alpha-SrAl₂O₄ (-0.5% biaxial strain in the (100) plane) was studied in GGA-PBEsol, where its strain energy equals 0.335 meV atom⁻¹ and its mean in-plane stress σ_∥ (positive = tensile) equals -0.602 GPa.